[r2SCAN+rVV10] amorphous InGaZnO4 with 6.9 OH per nm², F atom (in a molecule with no bond to the surface; bonded to Xe; accepting an H bond from O; one of 2 alike) of intact adsorbed XeF2, coverage 0.86 per nm² (remark: one small patch, and a learned potential made the glass; the surface is metastable, as it has a lower form; at best metastable, as a reacted form is lower): bond length F-Xe = 2.00 Å, hydrogen-bond length from H to its acceptor (accepted from O) = 2.07 Å, height above the adsorbate-free surface's top heavy atom = 1.1 Å